Simulation summary

At the HSEsol level, Mg2HgSe3 [Cc] shows a static dielectric constant of 9.3.
At the r2SCAN level, Sc6TeO12 [R-3] shows a static dielectric constant of 17.8.
According to r2SCAN, BaGe7N10 [No. 7] has a static dielectric constant of 17.4.
According to r2SCAN+rVV10, LiSiBO4 [No. 82] has a static dielectric constant of 5.8.
At the r2SCAN level, Sc2GeO5 [No. 15] shows a static dielectric constant of 11.3.
At the r2SCAN level, orthorhombic κ-gallia shows a static dielectric constant of 17.1. As measured, Ga2O3 (β, C2/m) has a static permittivity of 10.2 (297 K, at 5 to 500 kHz).
At the HSE06 level, ZnAlSbTe [No. 31] shows a static dielectric constant of 10.9.
According to r2SCAN+U, with HSE06's ε∞, Sr2MnTiO5 [No. 46] has a static dielectric constant of 37.6.
At the r2SCAN+U, with HSE06's ε∞ level, Bi2FeGaO6 [No. 1] shows a static dielectric constant of 41.0.
According to HSEsol, CuIn3Sb2Te2 [No. 115] has a static dielectric constant of 13.8.
At the r2SCANh level, Tb4O4S3 [No. 38] shows a static dielectric constant of 15.6.
According to r2SCANh, Ca2Si2As3P [No. 5] has a static dielectric constant of 22.0.